CoPdSi4 [R-3m]; r2SCAN; rigidity modulus 50.5 GPa; Young's modulus of elasticity 137 GPa; transverse contraction ratio 0.36; ρ 5.48 g cm⁻³; bulk modulus of elasticity 165 GPa; universal anisotropic index 1.4
Sc₅TiCu₄ [P4/mmm, no. 123]; r2SCAN; rigidity modulus 41.2 GPa; Young's modulus of elasticity 107 GPa; transverse contraction ratio 0.29; ρ 4.91 g cm⁻³; bulk modulus of elasticity 86.8 GPa; universal anisotropic index 0.13
Mn3Si4 [I4/mmm]; r2SCAN; rigidity modulus 87.7 GPa; Young's modulus of elasticity 234 GPa; transverse contraction ratio 0.33; ρ 6.06 g cm⁻³; bulk modulus of elasticity 232 GPa; universal anisotropic index 0.96
SrNb₂Ir₂ [I4/mmm, no. 139]; r2SCAN; rigidity modulus 56.7 GPa; Young's modulus of elasticity 150 GPa; transverse contraction ratio 0.32; ρ 10.3 g cm⁻³; bulk modulus of elasticity 139 GPa; universal anisotropic index 0.18
Y₂ScPd₉ [P4/mmm, no. 123]; r2SCAN; rigidity modulus 57.9 GPa; Young's modulus of elasticity 153 GPa; transverse contraction ratio 0.32; ρ 9.79 g cm⁻³; bulk modulus of elasticity 144 GPa; universal anisotropic index 0.51
SrCa2LaRu [P4/mmm]; r2SCAN; rigidity modulus 14.8 GPa; Young's modulus of elasticity 38.1 GPa; transverse contraction ratio 0.29; ρ 3.71 g cm⁻³; bulk modulus of elasticity 28.0 GPa; universal anisotropic index 0.79
Fe₃GaAl₂ [Pmmm, no. 47]; r2SCAN; rigidity modulus 83.0 GPa; Young's modulus of elasticity 207 GPa; transverse contraction ratio 0.25; ρ 6.38 g cm⁻³; bulk modulus of elasticity 136 GPa; universal anisotropic index 0.32
CrFeAlB₂ [Amm2, no. 38]; r2SCAN; rigidity modulus 163 GPa; Young's modulus of elasticity 392 GPa; transverse contraction ratio 0.20; ρ 5.64 g cm⁻³; bulk modulus of elasticity 218 GPa; universal anisotropic index 0.14
Ca₆Zn₅Si [Cmmm, no. 65]; r2SCAN; rigidity modulus 27.1 GPa; Young's modulus of elasticity 66.1 GPa; transverse contraction ratio 0.22; ρ 3.42 g cm⁻³; bulk modulus of elasticity 39.2 GPa; universal anisotropic index 0.80
Ca₅Au₂ [C2/c, no. 15]; r2SCAN; rigidity modulus 12.0 GPa; Young's modulus of elasticity 31.9 GPa; transverse contraction ratio 0.33; ρ 4.45 g cm⁻³; bulk modulus of elasticity 30.9 GPa; universal anisotropic index 1.2
La₆IrGa₂ [Amm2, no. 38]; r2SCAN; rigidity modulus 15.0 GPa; Young's modulus of elasticity 40.9 GPa; transverse contraction ratio 0.36; ρ 7.33 g cm⁻³; bulk modulus of elasticity 50.0 GPa; universal anisotropic index 1.0
MnIn₂HfO₆ [R3, no. 146]; r2SCAN+U; rigidity modulus 62.1 GPa; Young's modulus of elasticity 166 GPa; transverse contraction ratio 0.34; ρ 7.43 g cm⁻³; bulk modulus of elasticity 167 GPa; universal anisotropic index 0.26
Fe₃Al₂Ge₃ [P1̄, no. 2]; r2SCAN; rigidity modulus 86.3 GPa; Young's modulus of elasticity 203 GPa; transverse contraction ratio 0.18; ρ 6.78 g cm⁻³; bulk modulus of elasticity 105 GPa; universal anisotropic index 0.26
La₃Cu [Cmcm, no. 63]; r2SCAN; rigidity modulus 10.9 GPa; Young's modulus of elasticity 29.3 GPa; transverse contraction ratio 0.34; ρ 6.52 g cm⁻³; bulk modulus of elasticity 31.2 GPa; universal anisotropic index 1.5
SmNiP [P6₃/mmc, no. 194]; r2SCAN; rigidity modulus 62.2 GPa; Young's modulus of elasticity 161 GPa; transverse contraction ratio 0.29; ρ 7.52 g cm⁻³; bulk modulus of elasticity 125 GPa; universal anisotropic index 0.22
half-Heusler MnPdSb [F4̄3m, no. 216]; r2SCAN; rigidity modulus 29.3 GPa; Young's modulus of elasticity 80.2 GPa; transverse contraction ratio 0.37; ρ 7.87 g cm⁻³; bulk modulus of elasticity 103 GPa; universal anisotropic index 0.68
Pd9Au2Zn [P4/mmm]; r2SCAN; rigidity modulus 43.7 GPa; Young's modulus of elasticity 121 GPa; transverse contraction ratio 0.38; ρ 12.9 g cm⁻³; bulk modulus of elasticity 175 GPa; universal anisotropic index 1.4
Nb5Ru [Cmmm]; r2SCAN; rigidity modulus 61.9 GPa; Young's modulus of elasticity 168 GPa; transverse contraction ratio 0.36; ρ 9.13 g cm⁻³; bulk modulus of elasticity 201 GPa; universal anisotropic index 0.75
Ca₂ScRh₄Sb₃ [P4̄m2, no. 115]; r2SCAN; rigidity modulus 32.0 GPa; Young's modulus of elasticity 87.6 GPa; transverse contraction ratio 0.37; ρ 7.19 g cm⁻³; bulk modulus of elasticity 108 GPa; universal anisotropic index 0.49
Y₅ScCu₄ [P4/mmm, no. 123]; r2SCAN; rigidity modulus 35.9 GPa; Young's modulus of elasticity 91.2 GPa; transverse contraction ratio 0.27; ρ 5.47 g cm⁻³; bulk modulus of elasticity 65.8 GPa; universal anisotropic index 0.03
CaP₃ [C2/m, no. 12]; r2SCAN; rigidity modulus 27.9 GPa; Young's modulus of elasticity 71.9 GPa; transverse contraction ratio 0.29; ρ 2.71 g cm⁻³; bulk modulus of elasticity 55.6 GPa; universal anisotropic index 3.6
InOF [Fddd]; r2SCAN; rigidity modulus 64.2 GPa; Young's modulus of elasticity 170 GPa; transverse contraction ratio 0.32; ρ 6.57 g cm⁻³; bulk modulus of elasticity 158 GPa; universal anisotropic index 0.34; vs measured: density = 6.6 g/cm³
CeCuS₂ [P2₁/c, no. 14]; r2SCAN; rigidity modulus 40.2 GPa; Young's modulus of elasticity 102 GPa; transverse contraction ratio 0.27; ρ 5.50 g cm⁻³; bulk modulus of elasticity 72.8 GPa; universal anisotropic index 0.26
Sc₄Ru₃Ga [R3̄m, no. 166]; r2SCAN; rigidity modulus 52.1 GPa; Young's modulus of elasticity 139 GPa; transverse contraction ratio 0.33; ρ 6.84 g cm⁻³; bulk modulus of elasticity 135 GPa; universal anisotropic index 0.27
Cs3(B12H12)Br [R-3m]; r2SCAN; rigidity modulus 9.4 GPa; Young's modulus of elasticity 23.3 GPa; transverse contraction ratio 0.24; ρ 2.74 g cm⁻³; bulk modulus of elasticity 14.8 GPa; universal anisotropic index 0.15
BaTe₂ [I4/mcm, no. 140]; r2SCAN+rVV10; rigidity modulus 18.0 GPa; Young's modulus of elasticity 45.8 GPa; transverse contraction ratio 0.27; ρ 5.63 g cm⁻³; bulk modulus of elasticity 33.1 GPa; universal anisotropic index 0.76
AgAuCd₂ [Fm3̄m, no. 225]; r2SCAN; rigidity modulus 17.8 GPa; Young's modulus of elasticity 50.4 GPa; transverse contraction ratio 0.42; ρ 11.7 g cm⁻³; bulk modulus of elasticity 98.9 GPa; universal anisotropic index 26
Na₂AuBi [Cmcm, no. 63]; r2SCAN+rVV10; rigidity modulus 14.3 GPa; Young's modulus of elasticity 36.7 GPa; transverse contraction ratio 0.28; ρ 7.21 g cm⁻³; bulk modulus of elasticity 27.8 GPa; universal anisotropic index 1.7
DyCrB₄ [Pbam, no. 55]; r2SCAN; rigidity modulus 214 GPa; Young's modulus of elasticity 478 GPa; transverse contraction ratio 0.12; ρ 7.28 g cm⁻³; bulk modulus of elasticity 206 GPa; universal anisotropic index 0.07
CsAgCdTe₂ [I4̄m2, no. 119]; r2SCAN+rVV10; rigidity modulus 9.6 GPa; Young's modulus of elasticity 25.7 GPa; transverse contraction ratio 0.33; ρ 6.10 g cm⁻³; bulk modulus of elasticity 25.2 GPa; universal anisotropic index 1.1
BiGeSbO₆ [P3̄1c, no. 163]; r2SCAN; rigidity modulus 74.8 GPa; Young's modulus of elasticity 194 GPa; transverse contraction ratio 0.30; ρ 7.23 g cm⁻³; bulk modulus of elasticity 153 GPa; universal anisotropic index 0.69
SrNiRuB₂ [I4̄m2, no. 119]; r2SCAN; rigidity modulus 64.0 GPa; Young's modulus of elasticity 159 GPa; transverse contraction ratio 0.24; ρ 5.94 g cm⁻³; bulk modulus of elasticity 94.8 GPa; universal anisotropic index 1.4